Simulation summary

Neutral Nb on the Pd site in NbPdGe (space group #189) (27-atom simulation cell, with respect to the elemental phases) was studied in HSE06 (remark: doubtful: it includes the strain energy of another functional's geometry), where its E_form equals -0.20 eV.
Neutral S on the C site (next to 3 Hf and 3 Zr) in Hf3ZrC2S2 (space group #156) (32-atom simulation cell, with respect to the elemental phases) was studied in AM05 (remark: doubtful: it includes the strain energy of another functional's geometry), where its E_form equals 0.33 eV.
A neutral Sb vacancy defect (site 3 of 3) in Al4AsSb3 (space group #121) (32-atom simulation cell, with respect to the elemental phases) was studied in HSE06 (remark: doubtful: it includes the strain energy of another functional's geometry), where its E_form equals 4.11 eV.
Within r²SCAN+D3(BJ), a neutral Sr vacancy defect in CsSr2Nb3O10 (space group #123) (32-atom simulation cell, with respect to the elemental phases) is found to have an E_form of 10.31 eV.
Neutral Zr on the Sn site in a sheet of ZrSn2Se6 (36-atom simulation cell, with respect to the elemental phases) was studied in TM (remark: doubtful: it includes the strain energy of another functional's geometry), where its E_form equals -3.02 eV.
A neutral Pt vacancy defect (site 1 of 3) in Pt3SnSeS7 (space group #8) (24-atom simulation cell, with respect to the elemental phases) was studied in rVV10 (remark: doubtful: it relaxed to a cell whose proportions differ from the given one's by over 8%), where its E_form equals 3.49 eV.
Within PBEsol, a neutral Hg vacancy defect (site 3 of 3) in Hg3ZnSe2Te2 (space group #160) (32-atom simulation cell, with respect to the elemental phases) (remark: doubtful) is found to have an E_form of 1.00 eV.
Within SevenNet-0 (machine-learned potential), a neutral F vacancy (site 2 of 3) in AgRhF5 (space group C2/c) (28-atom cell, from the pure elements) is found to have an E_form of 2.23 eV.